{"compound": "Re2GaGe2Si", "space_group": "P4mm", "method": "DFT (r2SCAN)", "E_form [eV atom⁻¹]": 0.0}
{"compound": "CoNi7Si8", "space_group": "P-1", "method": "DFT (r2SCAN)", "E_form [eV atom⁻¹]": -0.5}
{"compound": "Ho7FeNi8Sb8", "space_group": "F-43m", "method": "DFT (r2SCAN)", "E_form [eV atom⁻¹]": -0.9}
{"compound": "RuAsTe", "space_group": "P21/c", "method": "DFT (r2SCAN)", "E_form [eV atom⁻¹]": -0.5}
{"compound": "LiRu4RhPd2", "space_group": "P-3m1", "method": "DFT (r2SCAN)", "E_form [eV atom⁻¹]": -0.1}
{"compound": "GaPON2", "space_group": "Cc", "method": "hybrid DFT (HSE06)", "E_form [eV atom⁻¹]": -1.1}
{"compound": "NaSi3As3", "space_group": "Cmc21", "method": "r2SCAN+rVV10", "E_form [eV atom⁻¹]": -0.2}
{"compound": "BaMgSn", "space_group": "P4/nmm", "method": "DFT (r2SCAN)", "E_form [eV atom⁻¹]": -0.7}
{"compound": "Ga2GeTe", "space_group": "I-42d", "method": "DFT (r2SCAN)", "E_form [eV atom⁻¹]": -0.2}
{"compound": "stannite Ag2CdGeSe4", "method": "DFT (r2SCAN)", "E_form [eV atom⁻¹]": -0.4}
{"compound": "TlBiS4", "space_group": "Ibca", "method": "r2SCAN+rVV10", "E_form [eV atom⁻¹]": -0.3}
{"compound": "Lu5Sn3O", "space_group": "P63/mcm", "method": "r2SCAN+rVV10", "E_form [eV atom⁻¹]": -1.3}
{"compound": "MgHgZn2S4", "space_group": "I-42m", "method": "DFT (r2SCAN)", "E_form [eV atom⁻¹]": -0.9}
{"compound": "La3CdRh4O14", "space_group": "C2", "method": "DFT (r2SCAN)", "E_form [eV atom⁻¹]": -1.9}
{"compound": "HfTa2Nb3Ga2", "space_group": "Pmm2", "method": "DFT (r2SCAN)", "E_form [eV atom⁻¹]": -0.2}
{"compound": "ZrSe2", "space_group": "R-3m", "method": "r2SCAN+D4", "E_form [eV atom⁻¹]": -1.6}
{"compound": "BaSr2V2O8", "space_group": "R-3m", "method": "r2SCAN+rVV10", "E_form [eV atom⁻¹]": -3.2}
{"compound": "α-Zn3(PO4)2", "space_group": "C2/c", "method": "DFT (r2SCAN)", "E_form [eV atom⁻¹]": -2.1, "measured": "Zn3(PO4)2 (phase not stated): formation enthalpy -2892 kJ/mol (298 K)"}
{"compound": "YAlH6", "space_group": "R-3m", "method": "DFT (r2SCAN)", "E_form [eV atom⁻¹]": -0.4}
{"compound": "TlBa2BiTi4O12", "space_group": "Amm2", "method": "DFT (r2SCAN)", "E_form [eV atom⁻¹]": -2.9}
{"compound": "MgGa11Nb3O24", "space_group": "Cm", "method": "DFT (r2SCAN)", "E_form [eV atom⁻¹]": -2.3}
{"compound": "CsZnScS3", "space_group": "Cmcm", "method": "r2SCAN+rVV10", "E_form [eV atom⁻¹]": -1.7}
{"compound": "PbSi2O6", "space_group": "C2/c", "method": "r2SCAN+rVV10", "E_form [eV atom⁻¹]": -2.3}
{"compound": "Hf2ZrN4", "space_group": "Fd-3m", "method": "DFT (r2SCAN)", "E_form [eV atom⁻¹]": -1.8}
{"compound": "CaAg2GeTe4", "space_group": "I-42m", "method": "hybrid DFT (HSE06)", "E_form [eV atom⁻¹]": -0.5}
{"compound": "Dy4MgAl3B16", "space_group": "Pmm2", "method": "DFT (r2SCAN)", "E_form [eV atom⁻¹]": -0.5}
{"compound": "MgAl2", "space_group": "P4/nmm", "method": "r2SCAN+rVV10", "E_form [eV atom⁻¹]": 0.0}
{"compound": "BeMo2O4", "space_group": "Ima2", "method": "r2SCAN+U", "E_form [eV atom⁻¹]": -2.1}
{"compound": "Mg3Ti2AlB12", "space_group": "P6mm", "method": "DFT (r2SCAN)", "E_form [eV atom⁻¹]": -0.5}
{"compound": "BaAu6In4", "space_group": "P-6", "method": "DFT (r2SCAN)", "E_form [eV atom⁻¹]": -0.4}
{"compound": "InSn3", "space_group": "Pm-3m", "method": "r2SCAN+rVV10", "E_form [eV atom⁻¹]": 0.1}
{"compound": "LiMg6AlO8", "space_group": "Fm-3m", "method": "r2SCAN+rVV10", "E_form [eV atom⁻¹]": -3.0}